{"compound": "BaPt5", "space_group": "#191", "system": "biaxially strained by +0.75% in the (0001) plane", "method": "r²SCAN", "lattice strain Δd/d_0 of the (0001) planes [%]": -0.607}
{"compound": "RuNiBi2", "space_group": "P-3m1", "system": "-0.8% biaxial strain in the (0001) plane", "method": "PBE", "lattice strain Δd/d_0 of the (0001) planes [%]": 0.750}
{"compound": "ZnMnSeS", "space_group": "P3m1", "system": "+1.6% biaxial strain in the (0001) plane", "method": "PBE", "lattice strain Δd/d_0 of the (0001) planes [%]": -1.288}
{"compound": "CeZr", "space_group": "#166", "system": "biaxially strained by +0.5% in the (0001) plane", "method": "PBEsol", "lattice strain Δd/d_0 of the (0001) planes [%]": -0.394}
{"compound": "ordered InSe0.75S0.25", "space_group": "#156", "system": "biaxially strained by +0.75% in the (0001) plane", "method": "PBE+D3(BJ)", "lattice strain Δd/d_0 of the (0001) planes [%]": -0.506}
{"compound": "N3Sc2Y", "space_group": "#164", "system": "biaxially strained by -1.6% in the (0001) plane", "method": "PBE", "lattice strain Δd/d_0 of the (0001) planes [%]": 0.711}
{"compound": "AlAsGaSb", "space_group": "#160", "system": "biaxially strained by -2% in the (0001) plane", "method": "PBE", "lattice strain Δd/d_0 of the (0001) planes [%]": 0.993}
{"compound": "Al2O3 (aluminium oxide)", "space_group": "#160", "system": "biaxially strained by -0.75% in the (0001) plane", "method": "r²SCAN", "lattice strain Δd/d_0 of the (0001) planes [%]": 0.357}
{"compound": "MgGe2ZrO5", "space_group": "P3m1", "system": "+0.75% biaxial strain in the (0001) plane", "method": "r2SCAN+rVV10", "lattice strain Δd/d_0 of the (0001) planes [%]": -0.881}
{"compound": "ScInN2", "space_group": "R-3m", "system": "-0.8% biaxial strain in the (0001) plane", "method": "PBEsol", "lattice strain Δd/d_0 of the (0001) planes [%]": 0.456}
{"compound": "ordered AlSe0.75S0.25", "space_group": "#156", "system": "biaxially strained by -1.5% in the (0001) plane", "method": "PBE+D3(BJ)", "lattice strain Δd/d_0 of the (0001) planes [%]": 0.788}
{"compound": "MoNbSe8W2", "space_group": "#156", "system": "biaxially strained by -3.6% in the (0001) plane", "method": "PBE+D3(BJ)", "lattice strain Δd/d_0 of the (0001) planes [%]": 1.594}
{"compound": "W3NbS8", "space_group": "P-6m2", "system": "-1.5% biaxial strain in the (0001) plane", "method": "PBE+D3(BJ)", "lattice strain Δd/d_0 of the (0001) planes [%]": 0.446}
{"compound": "Al2N7Sc2Y3", "space_group": "#160", "system": "biaxially strained by -1.5% in the (0001) plane", "method": "PBE", "lattice strain Δd/d_0 of the (0001) planes [%]": 0.652}
{"compound": "La4O12Ti3", "space_group": "#148", "system": "biaxially strained by -1.5% in the (0001) plane", "method": "PBEsol", "lattice strain Δd/d_0 of the (0001) planes [%]": 1.279}
{"compound": "Ge3Hf3N8", "space_group": "#174", "system": "biaxially strained by -1% in the (0001) plane", "method": "r²SCAN", "lattice strain Δd/d_0 of the (0001) planes [%]": 0.651}
{"compound": "beta-quartz silicon dioxide", "system": "biaxially strained by +1.5% in the (0001) plane", "method": "PBE", "lattice strain Δd/d_0 of the (0001) planes [%]": -1.809}
{"compound": "CuPb4S4Se4", "space_group": "#160", "system": "biaxially strained by +1.2% in the (0001) plane", "method": "PBE", "lattice strain Δd/d_0 of the (0001) planes [%]": -0.962}
{"compound": "SnSi5C6", "space_group": "R3", "system": "+0.8% biaxial strain in the (0001) plane", "method": "PBEsol", "lattice strain Δd/d_0 of the (0001) planes [%]": -0.195}
{"compound": "SnPtSe4", "space_group": "P-3m1", "system": "-0.5% biaxial strain in the (0001) plane", "method": "rVV10", "lattice strain Δd/d_0 of the (0001) planes [%]": 0.843}
{"compound": "Ag3AuI4", "space_group": "#156", "system": "biaxially strained by -1.5% in the (0001) plane", "method": "PBE+D3(BJ)", "lattice strain Δd/d_0 of the (0001) planes [%]": 1.050}
{"compound": "HfS3Se7Ti4", "space_group": "#156", "system": "biaxially strained by +1.2% in the (0001) plane", "method": "r2SCAN+D3(BJ)", "lattice strain Δd/d_0 of the (0001) planes [%]": -0.696}
{"compound": "NbSSe", "space_group": "#187", "system": "biaxially strained by +0.75% in the (0001) plane", "method": "PBE+D3(BJ)", "lattice strain Δd/d_0 of the (0001) planes [%]": -0.323}
{"compound": "Li8O6V", "space_group": "#148", "system": "biaxially strained by -2% in the (0001) plane", "method": "PBE", "lattice strain Δd/d_0 of the (0001) planes [%]": 1.340}
{"compound": "CN3Nb2Sc2", "space_group": "#166", "system": "biaxially strained by -3% in the (0001) plane", "method": "PBEsol", "lattice strain Δd/d_0 of the (0001) planes [%]": 2.115}
{"compound": "CdZnTe2", "space_group": "R3m", "system": "-2.4% biaxial strain in the (0001) plane", "method": "PBE", "lattice strain Δd/d_0 of the (0001) planes [%]": 1.642}
{"compound": "soda niter (NaNO3)", "system": "biaxially strained by -1% in the (0001) plane", "method": "PBE", "lattice strain Δd/d_0 of the (0001) planes [%]": 1.124}
{"compound": "Cd3MgO8Zn4", "space_group": "#156", "system": "biaxially strained by +1.5% in the (0001) plane", "method": "PBE", "lattice strain Δd/d_0 of the (0001) planes [%]": -1.364}
{"compound": "GaN3ScY", "space_group": "#156", "system": "biaxially strained by +1.5% in the (0001) plane", "method": "PBE", "lattice strain Δd/d_0 of the (0001) planes [%]": -0.728}
{"compound": "Ta2Nb2MoC5", "space_group": "R-3m", "system": "+2% biaxial strain in the (0001) plane", "method": "PBE", "lattice strain Δd/d_0 of the (0001) planes [%]": -1.508}
{"compound": "C5Ti8", "space_group": "#166", "system": "biaxially strained by +1.5% in the (0001) plane", "method": "PBEsol", "lattice strain Δd/d_0 of the (0001) planes [%]": -0.833}
{"compound": "HgIn", "space_group": "#166", "system": "biaxially strained by +2.4% in the (0001) plane", "method": "r²SCAN", "remark": "doubtful: the k-mesh, or the interpolation on it, may be too coarse", "lattice strain Δd/d_0 of the (0001) planes [%]": -2.845}